Within r2SCAN, lead beryllium hafnium oxide (PbBe4HfO7) [P6_3mc] is found to have a magnetization M of 0.0 Bohr magnetons per atom.
antimony(III) fluoride (SbF3) [Ama2] was studied in optB86b-vdW, where its magnetization M equals 0.0 Bohr magnetons per atom.
Within HSE06+D3, Bi3InSe6 [R3m] is found to have a magnetization M of 0.0 Bohr magnetons per atom.
Within r2SCAN, zinc beryllium oxide (ZnBeO2) [P4_12_12] is found to have a magnetization M of 0.0 Bohr magnetons per atom.
BaSrZnTeO6 [P4/nmm] was studied in r2SCAN+rVV10, where its magnetization M equals 0.0 Bohr magnetons per atom.
Zr5ZnSb2 [I4/mcm] was studied in r2SCAN, where its magnetization M equals 0.0 Bohr magnetons per atom.
Within r2SCAN, Zr2Ge2SbTe [P4/nmm] is found to have a magnetization M of 0.0 Bohr magnetons per atom.
lutetium protactinium oxide (LuPaO4) [C2/m] was studied in r2SCAN, where its magnetization M equals 0.0 Bohr magnetons per atom.
bismuth indium tin telluride (BiInSn6Te8) [P4_2/mmc] was studied in r2SCAN, where its magnetization M equals 0.0 Bohr magnetons per atom.
Within r2SCAN, Ti2IrAu2 intermetallic [I4/mmm] is found to have a magnetization M of 0.0 Bohr magnetons per atom.
Mg4AgPb3 intermetallic [P4/mmm] was studied in r2SCAN, where its magnetization M equals 0.0 Bohr magnetons per atom.
SrCaMg4N4 [P-3m1] was studied in HSE06, where its magnetization M equals 0.0 Bohr magnetons per atom.
Within r2SCAN, LaPd5Hg2 intermetallic [I4/mmm] is found to have a magnetization M of 0.0 Bohr magnetons per atom.
Within r2SCAN+U+rVV10, B-vanadium(V) oxide [C2/c] is found to have a magnetization M of 0.0 Bohr magnetons per atom.
TiTa11WSi3B14 [Pmmn] was studied in PBEsol, where its magnetization M equals 0.0 Bohr magnetons per atom.
Within r2SCAN, sodium lutetium oxide (NaLuO2) [R-3m] is found to have a magnetization M of 0.0 Bohr magnetons per atom.
Within PBE0, Li2BeO2 [I-42d] is found to have a magnetization M of 0.0 Bohr magnetons per atom.
calcium beryllium germanide (CaBeGe) [P4/nmm] was studied in r2SCAN, where its magnetization M equals 0.0 Bohr magnetons per atom.
NdErNi [Cmcm] was studied in r2SCAN (remark: 4f moments left out), where its magnetization M equals 0.0 Bohr magnetons per atom.
Within r2SCAN, CdZn2GeAs2S2 [I-4m2] is found to have a magnetization M of 0.0 Bohr magnetons per atom.
thallium copper telluride (TlCu2Te2) [P-3m1] was studied in r2SCAN, where its magnetization M equals 0.0 Bohr magnetons per atom.
Within r2SCAN, zirconium telluride (Zr3Te4) [P6_3/m] is found to have a magnetization M of 0.0 Bohr magnetons per atom.
Within r2SCAN, MgTi7Al8 intermetallic [I4/mmm] (remark: the magnetic order is undecided) is found to have a magnetization M of 0.2 Bohr magnetons per atom.
Li47MoO24 [Pm] was studied in r2SCAN, where its magnetization M equals 0.0 Bohr magnetons per atom.
double perovskite Sr2NdTaO6 was studied in r2SCAN (remark: 4f moments left out), where its magnetization M equals 0.0 Bohr magnetons per atom.
calcium manganese oxide (CaMn3O6) [P2_1/c] was studied in r2SCAN+U, where its magnetization M equals 0.0 Bohr magnetons per atom.
Ti7Nb2N9 [Fm-3m] was studied in r2SCAN, where its magnetization M equals 0.0 Bohr magnetons per atom.
Within r2SCAN, InSi54As18 [P-3m1] is found to have a magnetization M of 0.0 Bohr magnetons per atom.
nickel aluminum titanium oxide (NiAl6TiO12) [R3c] was studied in r2SCAN (remark: the magnetic order is undecided), where its magnetization M equals 0.0 Bohr magnetons per atom.
KRh2GeAs [Cmcm] was studied in r2SCAN, where its magnetization M equals 0.0 Bohr magnetons per atom.
NaCuMgSnS4 [Pc] was studied in HSE06, where its magnetization M equals 0.0 Bohr magnetons per atom.
Within r2SCAN, Ca3B2N4 [R-3m] is found to have a magnetization M of 0.0 Bohr magnetons per atom.